compound & case & theory & remark & log10 of the fractional coverage of physisorbed or chemisorbed intact molecules in equilibrium with the gas at 400 °C, not counting reactions \\
\hline
TiN(100) (clean surface) & MoO2Cl2 adsorbed on a full inhibitor layer of trimethoxy(phenyl)silane (bound by SiPh(OMe)3 → SiC8H11O2* + CH3O*; 1.1 per nm²), less one molecule per cell,, supercell area 1.78 nm², p$_{gas}$ = 10 Pa & transition-state theory on optB88-vdW//r2SCAN+rVV10 & not checked against measurements; with estimated vibrations & 0.0 \\